Calculated properties

Zn4CoO5 in P3m1 / r²SCAN+U / K/μ: 3.70 / longitudinal wave speed c_L: 6.01 km s⁻¹ / transverse speed of sound: 2.68 km s⁻¹ / average speed of sound: 3.02 km s⁻¹ / Debye temperature T_D: 395 K / minimum phonon thermal conductivity: 1.2 W/(m·K)
Pd2Pt3Cu3 in C2/m / r2SCAN (remark: metallic, and in good metals electrons carry most of the heat) / K/μ: 3.38 / longitudinal wave speed c_L: 4.40 km s⁻¹ / transverse speed of sound: 2.03 km s⁻¹ / average speed of sound: 2.28 km s⁻¹ / Debye temperature T_D: 282 K / minimum phonon thermal conductivity: 0.81 W/(m·K)
InB3O6 in C2 / r2SCAN / K/μ: 4.28 / longitudinal wave speed c_L: 6.03 km s⁻¹ / transverse speed of sound: 2.54 km s⁻¹ / average speed of sound: 2.88 km s⁻¹ / Debye temperature T_D: 374 K / minimum phonon thermal conductivity: 1.2 W/(m·K)
HgGa4Sb4Se in R3m / r²SCAN+rVV10 / K/μ: 1.82 / longitudinal wave speed c_L: 3.95 km s⁻¹ / transverse speed of sound: 2.23 km s⁻¹ / average speed of sound: 2.48 km s⁻¹ / Debye temperature T_D: 241 K / minimum phonon thermal conductivity: 0.50 W/(m·K)
HgAsP in C2 / r²SCAN+rVV10 (remark: metallic, and in good metals electrons carry most of the heat) / K/μ: 2.46 / longitudinal wave speed c_L: 2.63 km s⁻¹ / transverse speed of sound: 1.35 km s⁻¹ / average speed of sound: 1.51 km s⁻¹ / Debye temperature T_D: 160 K / minimum phonon thermal conductivity: 0.37 W/(m·K)
MgCu2Au2 in C2/m / r2SCAN (remark: metallic, and in good metals electrons carry most of the heat) / K/μ: 3.62 / longitudinal wave speed c_L: 3.78 km s⁻¹ / transverse speed of sound: 1.70 km s⁻¹ / average speed of sound: 1.92 km s⁻¹ / Debye temperature T_D: 231 K / minimum phonon thermal conductivity: 0.66 W/(m·K)
Y3Fe2Ni7 in R-3m / r2SCAN (remark: metallic, and in good metals electrons carry most of the heat) / K/μ: 2.14 / longitudinal wave speed c_L: 5.34 km s⁻¹ / transverse speed of sound: 2.87 km s⁻¹ / average speed of sound: 3.20 km s⁻¹ / Debye temperature T_D: 391 K / minimum phonon thermal conductivity: 1.0 W/(m·K)
SrMg9Al3 in C2/m / r2SCAN (remark: metallic, and in good metals electrons carry most of the heat) / K/μ: 1.51 / longitudinal wave speed c_L: 6.15 km s⁻¹ / transverse speed of sound: 3.64 km s⁻¹ / average speed of sound: 4.04 km s⁻¹ / Debye temperature T_D: 425 K / minimum phonon thermal conductivity: 0.94 W/(m·K)
La3Ni4P4O2 in I4/mmm / r2SCAN (remark: metallic, and in good metals electrons carry most of the heat) / K/μ: 2.04 / longitudinal wave speed c_L: 5.24 km s⁻¹ / transverse speed of sound: 2.85 km s⁻¹ / average speed of sound: 3.18 km s⁻¹ / Debye temperature T_D: 374 K / minimum phonon thermal conductivity: 0.95 W/(m·K)
MgHgCd2Se4 in I-42m / r²SCAN+rVV10 / K/μ: 3.62 / longitudinal wave speed c_L: 3.56 km s⁻¹ / transverse speed of sound: 1.60 km s⁻¹ / average speed of sound: 1.80 km s⁻¹ / Debye temperature T_D: 177 K / minimum phonon thermal conductivity: 0.41 W/(m·K)
SrY2S4 in Cmcm / r²SCAN+rVV10 / K/μ: 1.96 / longitudinal wave speed c_L: 5.53 km s⁻¹ / transverse speed of sound: 3.05 km s⁻¹ / average speed of sound: 3.40 km s⁻¹ / Debye temperature T_D: 348 K / minimum phonon thermal conductivity: 0.77 W/(m·K)
Bi3CuO6 in P2/m / r2SCAN / K/μ: 2.55 / longitudinal wave speed c_L: 3.99 km s⁻¹ / transverse speed of sound: 2.02 km s⁻¹ / average speed of sound: 2.27 km s⁻¹ / Debye temperature T_D: 276 K / minimum phonon thermal conductivity: 0.75 W/(m·K)
Y4GaTe3 in Cmmm / r²SCAN+rVV10 (remark: metallic, and in good metals electrons carry most of the heat) / K/μ: 1.69 / longitudinal wave speed c_L: 4.35 km s⁻¹ / transverse speed of sound: 2.50 km s⁻¹ / average speed of sound: 2.78 km s⁻¹ / Debye temperature T_D: 271 K / minimum phonon thermal conductivity: 0.56 W/(m·K)
AgCuHgSnTe4 in I-4 / r²SCAN+rVV10 / K/μ: 2.98 / longitudinal wave speed c_L: 3.25 km s⁻¹ / transverse speed of sound: 1.56 km s⁻¹ / average speed of sound: 1.76 km s⁻¹ / Debye temperature T_D: 166 K / minimum phonon thermal conductivity: 0.36 W/(m·K)
MgTeO3·6H2O in R3 / r²SCAN+rVV10 / K/μ: 2.84 / longitudinal wave speed c_L: 4.65 km s⁻¹ / transverse speed of sound: 2.28 km s⁻¹ / average speed of sound: 2.56 km s⁻¹ / Debye temperature T_D: 369 K / minimum phonon thermal conductivity: 1.2 W/(m·K)
Li7Nb8O24 in P1 / r2SCAN / K/μ: 1.69 / longitudinal wave speed c_L: 6.53 km s⁻¹ / transverse speed of sound: 3.76 km s⁻¹ / average speed of sound: 4.17 km s⁻¹ / Debye temperature T_D: 560 K / minimum phonon thermal conductivity: 1.6 W/(m·K)
ordered BaGa3.5Al0.5 in P-4m2 / r2SCAN (remark: metallic, and in good metals electrons carry most of the heat) / K/μ: 1.50 / longitudinal wave speed c_L: 4.20 km s⁻¹ / transverse speed of sound: 2.49 km s⁻¹ / average speed of sound: 2.76 km s⁻¹ / Debye temperature T_D: 292 K / minimum phonon thermal conductivity: 0.64 W/(m·K)
ordered Cd0.5Zn0.5S in P-4m2 / r2SCAN / K/μ: 2.83 / longitudinal wave speed c_L: 4.74 km s⁻¹ / transverse speed of sound: 2.32 km s⁻¹ / average speed of sound: 2.61 km s⁻¹ / Debye temperature T_D: 276 K / minimum phonon thermal conductivity: 0.66 W/(m·K)
Y3Pd4Zn4 in Immm / r2SCAN (remark: metallic, and in good metals electrons carry most of the heat) / K/μ: 4.90 / longitudinal wave speed c_L: 4.12 km s⁻¹ / transverse speed of sound: 1.65 km s⁻¹ / average speed of sound: 1.87 km s⁻¹ / Debye temperature T_D: 209 K / minimum phonon thermal conductivity: 0.58 W/(m·K)
Sc4CoAl in F-43m / r2SCAN (remark: metallic, and in good metals electrons carry most of the heat) / K/μ: 2.48 / longitudinal wave speed c_L: 5.68 km s⁻¹ / transverse speed of sound: 2.91 km s⁻¹ / average speed of sound: 3.26 km s⁻¹ / Debye temperature T_D: 358 K / minimum phonon thermal conductivity: 0.87 W/(m·K)
Ba2Pt3AuGa4 in P-4m2 / r2SCAN (remark: metallic, and in good metals electrons carry most of the heat) / K/μ: 5.23 / longitudinal wave speed c_L: 3.27 km s⁻¹ / transverse speed of sound: 1.28 km s⁻¹ / average speed of sound: 1.45 km s⁻¹ / Debye temperature T_D: 155 K / minimum phonon thermal conductivity: 0.42 W/(m·K)
LaP7 in P21/c / r2SCAN / K/μ: 1.46 / longitudinal wave speed c_L: 5.66 km s⁻¹ / transverse speed of sound: 3.39 km s⁻¹ / average speed of sound: 3.75 km s⁻¹ / Debye temperature T_D: 407 K / minimum phonon thermal conductivity: 0.92 W/(m·K)
ordered Mg2.5Zn0.5Au2 in P4/mmm / r2SCAN (remark: metallic, and in good metals electrons carry most of the heat) / K/μ: 2.47 / longitudinal wave speed c_L: 3.73 km s⁻¹ / transverse speed of sound: 1.91 km s⁻¹ / average speed of sound: 2.14 km s⁻¹ / Debye temperature T_D: 246 K / minimum phonon thermal conductivity: 0.63 W/(m·K)
Fe2P3Se in Pm / r2SCAN (remark: metallic, and in good metals electrons carry most of the heat) / K/μ: 1.17 / longitudinal wave speed c_L: 7.49 km s⁻¹ / transverse speed of sound: 4.73 km s⁻¹ / average speed of sound: 5.20 km s⁻¹ / Debye temperature T_D: 647 K / minimum phonon thermal conductivity: 1.6 W/(m·K)